Crystal & Symmetry & Functional & Remark & Electronic DOS in a window of about ±0.2 eV centered on the Fermi energy [states/eV per atom] \\
\hline
rhombohedral Cu2AgBa2 & R-3m, #166 & HSE12 & doubtful & 0.510 \\